First-principles data

compound	space group	theory	remark	energy of mixing ΔE_mix (reference states: Sb₄Se₃Te₃ and Sb₄Se₃S₃, both in space group P2/m) [meV/atom]
Sb₄Se₃Te₂S	Pm	LDA (VWN)	doubtful: it includes the strain energy of another functional's geometry	16.71